Computed values

| compound | space group | case | method | remark | result |
|---|---|---|---|---|---|
| cubic La2O3 | Ia-3 | interstitial Si | DFT-r2SCAN | this charge state isn't settled | Bader charge of the Si atom (defect charge +2) 1.90 e; Bader charge of the Si atom (defect charge 0) 0.64 e |
| Si on Mo's site in a stack of monoclinic HfO2(010) between Mo(110) electrodes | - | outermost electrode layer at interface 1, site coordinated by 10 Mo + 1 O, 9.4×10¹³ cm⁻² | LAK | one site in one model | Bader charge of the Si atom -0.77 e |
| diamond(001)-2×1-H | - | neutral Si atom on C's site, A = 1.01 nm² per surface cell | r2SCAN+rVV10 | - | Bader charge of the Si atom (in the top atomic layer) 2.84 e; Bader charge of the Si atom (in the second atomic layer) 2.95 e; Bader charge of the Si atom (in the third atomic layer (between the dimer rows)) 3.04 e; Bader charge of the Si atom (in the third atomic layer (under a dimer row)) 3.05 e; Bader charge of the Si atom (in the fourth atomic layer (between the dimer rows)) 3.04 e; Bader charge of the Si atom (in the fourth atomic layer (under a dimer row)) 3.08 e |
| rhombohedral dibismuth triselenide | #166 | silicon incorporated on the selenium sublattice, substitutional on Wyckoff letter c (multiplicity 6), bismuth coordination number 3, mean neighbour distance 2.85 Å | r2SCAN+rVV10 | - | Bader charge of the Si atom (defect charge +4) 1.14 e; Bader charge of the Si atom (defect charge 0) 0.20 e; Bader charge of the Si atom (defect charge -2) -0.16 e |